DFT results

CCHCHCHC* dissociation into CHCHCHC* and C* on Ru(0001) by rev-vdW-DF2 (remark: not checked against measurements) -> reaction energy with each species adsorbed separately 0.32 eV